Computed values

## W2MoCrC4 (Pmm2), Pmm2 order with 22% unlike pairs
LDA results
remark: doubtful: it includes the strain energy of another functional's geometry
E − E(Pmm2 order, 44% unlike pairs): 0.521 meV per atom